Computed values

Q: What does LDA give for perovskite CaTiO3 with 1 La for Ca and 1 Ga for Ti in 8 formula units (one quasi-random cell, stress-free, space group P1, pseudocubic axes a ≤ b ≤ c, single domain at 0 K and fixed strain) (remark: the same calculation in r2SCAN+rVV10 missed its lab check; the cell is polar, so this may be a frozen ferroelectric's response; r2SCAN+rVV10 overestimates undoped CaTiO3's permittivity)?
A: The isotropic average of the static dielectric tensor is 133, the ε_s along a is 91.8, the zero-frequency dielectric constant for E ∥ b is 185 and the static permittivity ε_c is 124.

Task: estimate the rev-vdW-DF2//r2SCAN+rVV10 result for the reaction N-Hf(NMe2)3* + NH3 → N-Hf(NH2)(NMe2)2* + HNMe2 (co-reactant's ligand exchange; following N-H* + Hf(NMe2)4 → N-Hf(NMe2)3* + HNMe2; the grafted Hf is bonded to one NH and one NH2 of the surface) on β-Si₃N₄(0001) terminated with 6.0 NH₂ and 6.0 NH groups per nm² (1.50 nm² cell) (remark: not checked against measurements).
Answer: binding energy before reaction (negative if bound) -0.66 eV, energy of reaction between isolated reactants and isolated products 0.07 eV, energy of reaction from isolated reactants to isolated products, at the best site identified -0.04 eV, E(adsorbed products) − E(separated reactants), before desorption -0.13 eV and energy cost of desorbing the gaseous product from the surface 0.21 eV

Q: What does optB88-vdW//rev-vdW-DF2 give for the reaction H2* + Cl* → HCl* + H* on Si-terminated TiSi(210) (axes b < c < a) (remark: not checked against measurements)?
A: The reaction energy with each species adsorbed separately is 1.22 eV.

Task: estimate the r2SCAN result for a Ge-for-C substitution in 4H-carborundum (4H polytype, hexagonal (h) C site, charge +1, 1 unpaired electron) (remark: rough, as its electronic state depends on the k-points).
Answer: 4th shortest Ge–Si interatomic distance 2.23 angstrom and Ge–Si stretching force constant for the 4th nearest Si atom 10.6 eV/Å²

Task: estimate the LAK on r2SCAN geometries result for an In atom (bonded to 5 O; 3.33 Å from the defect) at interstitial H (charge -1; as H on metal; nearest metals In at 1.7 Å, In at 3.0 Å, Ga at 3.2 Å, In at 3.3 Å and Zn at 3.6 Å) in amorphous InGaZnO4 of low density (4.75 g/cm³) (remark: such values missed their lab check, which had only other elements; a learned potential made the glass; usually not the lowest form at this charge).
Answer: QCC C_Q for In-115 221 MHz

Q: What does HSE06 on r2SCAN geometries give for an interstitial Mo impurity in hydrogenated silicon nitride dielectric (amorphous SiN:H, [H] = 20 at.%) (charge 0, mean over cells' lowest sites) (remark: not checked against measurements; the glass is a bond-switching model; the glass settled further in some cells)?
A: The E_sol (ref. free Mo atom) is -2.37 eV.

Task: estimate the r2SCAN+rVV10 result for a free-standing (100) film of 5 cation layers cut from tetragonal (P42/nmc) ZrO2 (indexed on a 3.6 × 3.6 × 5.2 Å cell, bare) (remark: this method missed its lab check).
Answer: percent change in the distance between cation planes 1 and 2 with respect to the bulk (counting inward from each surface and averaging the two) -24.2 % and percent change in the distance between cation planes 2 and 3 with respect to the bulk (counting inward from each surface and averaging the two) 11.7 %

Task: estimate the ωB97M-V//ωB97X-D3(BJ) result for gaseous MoO(OMe)2⁻ (anion of: dimethoxooxomolybdenum).
Answer: spin multiplicity of the ground state 2

Task: estimate the ωB97M-V/SMD//B3LYP-D4 result for the intermediate in the aqueous cleavage of the B-O bond of [BF2(OH)-OH]⁻ by HF (3 further explicit waters, etchant at 1 mol/L, dissociative path; at this point: with the bond broken and nothing in its place).
Answer: B–O(leaving group) Wiberg bond index 0.11, charge of the central B in Knizia's intrinsic atomic orbital scheme 1.10 e and intrinsic atomic orbital (IAO) charge of the departing oxygen -0.75 e

Q: What does ωB97M-V/SMD//B3LYP-D4 give for the second intermediate in the aqueous cleavage of the B-N bond of B(OH)2-NHSiH3 (a cluster model of SiBN) by water (helped by H3PO4) (3 further explicit waters, etchant at 1 mol/L, associative path; at this point: adduct)?
A: The B–N(leaving group) Wiberg bond index is 0.59, the charge of the central B in Knizia's intrinsic atomic orbital scheme is 0.86 e and the intrinsic atomic orbital (IAO) charge of the departing nitrogen is -0.86 e.

Q: What does r2SCAN+rVV10 + transition-state theory with a kT/h prefactor give for a regular B-N bond near the interface of h-BN on monolayer MoS2 (1.8 Å into the h-BN from interface 1, total charge 0, reaction: among the atoms of B-N + H2, a step that breaks H-H and forms B-H and N-H) (remark: one path at one site in one model; a more direct path may be much lower; an end point may not be fully relaxed; may include a change elsewhere in the stack; not checked against measurements)?
A: The lg(k_f/s⁻¹), ZPE-corrected, at 125 °C is -9.8, the lg(k_f/s⁻¹), ZPE-corrected, at 400 °C is -0.3, the zero-point-corrected log10 of the reverse reaction rate in s⁻¹ at 125 °C is 8.3 and the zero-point-corrected log10 of the reverse reaction rate in s⁻¹ at 400 °C is 10.4.

Q: What does r2SCAN give for a Zn atom (neighbours O at 1.90, 1.92, 1.99 and 2.08 Å; nearest metal Ga at 2.72 Å; 4.28 Å from the defect) at an O vacancy (charge +1; the missing O was bonded to 2 Ga and 2 Zn; nearest metals Ga at 1.8 Å, Zn at 1.9 Å, Ga at 2.4 Å, Zn at 2.4 Å and Ga at 3.5 Å) in a-In–Ga–Zn–O with cation ratio In:Ga:Zn = 1:3:6 (remark: not checked against measurements; a learned potential made the glass; the isotropic part lacks core polarization; this form is never the stable one in HSE06)?
A: The zinc-67 isotropic hyperfine constant is 6.7 MHz, the ⁶⁷Zn HFC tensor principal value of least magnitude is 6.0 MHz, the ⁶⁷Zn hyperfine principal value (intermediate in magnitude) is 6.3 MHz and the zinc-67 principal hyperfine parameter A of largest magnitude is 7.9 MHz.